## the hcp Ru(0001) / I4/mmm Al4Ca(100) junction, listed from the bottom up, matched at 29:4 surface cells, strained by up to 2.2%, each crystal's close-packed rows turned from the last one's by 9°
LAK + Landauer transport results
remark: the same calculation in r2SCAN missed its lab check on sharp joins of pure metals; an idealized interface
specific resistance: 2.78 fΩ m²
mean electron reflection probability (incident from the lower Ru): 86.0 %
mean electron reflection probability (incident from the upper Al4Ca): 44.5 %
Landauer conductance per area: 0.2343 ×10¹⁵ S/m²

## SiO2 on Si0.75Ge0.25(001) pseudomorphic to Si, O atom (bonded to 2 Si at 1.61 to 1.63 Å with an angle of 166°; 1.6 Å from the defect's centre; 0.4 Å into the amorphous SiO2 from the interface) at a Si dangling bond (backed by two Si and one O) (charge 0; spin moment 1 μB; 0.8 Å into the Si0.75Ge0.25 from the interface) in a stack
PBEsol ΔSCF on HSE06 geometries results
remark: atoms' shifts narrowly missed their lab check; one small model of the interface; the alloy is an ordered stand-in
initial-state part of the O 1s shift (relative to the mean line inside the amorphous SiO2 without the defect): 0.11 eV
final-state (screening) part of the O 1s shift (relative to the mean line inside the amorphous SiO2 without the defect): -1.16 eV

## reaction Ru(CH2CHCHCH2)* + O* → Ru* + CH2CHCHCH2O* on Ru(10-15)
RPBE//rev-vdW-DF2 results
remark: this method puts whole depositions too far uphill
reaction energy (each species adsorbed separately): 0.91 eV

## α-cristobalite SiO2(101) with 4.9 single silanols per nm², reaction O-H* + SiMe3(NC4H8) → O-SiMe3* + pyrrolidine (first ligand exchange), 1.63 nm² cell
RPBE//r²SCAN+rVV10 results
remark: not checked against measurements; the by-product is still bonded
reaction energy (from the separated reactants to the adsorbed products, before desorption): 0.73 eV